| Formula | Case | Method | Remark | Result |
|---|---|---|---|---|
| unsupported (111) nanosheet comprising 8 cationic layers of orthorhombic Pca21-ZrO2 | polar axis c, with 1 × (F⁻ added on the positive face and O replaced by F on the negative face) per 46 Å² cell | r2SCAN+rVV10 | not checked against measurements | mean M–(μ_2-F) bond distance on the face with negative bound charge 2.19 Å; mean Bader charge on F atoms coordinated to 2 cations on the negatively poled surface -0.79 e; mean M–(μ_2-O) bond distance on the face with negative bound charge 2.00 Å; mean Bader charge on O atoms coordinated to 2 cations on the negatively poled surface -1.27 e; mean M–(μ_3-O) bond distance on the face with negative bound charge 2.16 Å; mean Bader charge on O atoms coordinated to 3 cations on the negatively poled surface -1.33 e |
| M-phase (P21/c) Hf0.5Zr0.5O2 (100) film with 6 layers of metal ions and vacuum on both sides | Hf and Zr in alternate planes, with 2 × (O replaced by 2 F) on each face per 27 Å² cell | r2SCAN+rVV10 | not checked against measurements | ⟨M–F⟩ bond length of 2-coordinated surface F atoms 2.14 Å; mean net Bader charge of surface F coordinated to 2 metal atoms -0.75 e; ⟨M–O⟩ bond length of 4-coordinated surface O atoms 2.20 Å; mean net Bader charge of surface O coordinated to 4 metal atoms -1.34 e |
| unsupported (001) nanosheet comprising 12 cationic layers of orthorhombic Pca21-HfO2 | polar axis c, with 1 × (F⁻ added on the positive face and O replaced by F on the negative face) per 26 Å² cell | r2SCAN+rVV10 | not checked against measurements | mean M–(μ_2-F) bond distance on the face with negative bound charge 2.13 Å; mean Bader charge on F atoms coordinated to 2 cations on the negatively poled surface -0.76 e; mean M–(μ_2-O) bond distance on the face with negative bound charge 1.98 Å; mean Bader charge on O atoms coordinated to 2 cations on the negatively poled surface -1.21 e; mean M–(μ_3-O) bond distance on the face with negative bound charge 2.16 Å; mean Bader charge on O atoms coordinated to 3 cations on the negatively poled surface -1.35 e |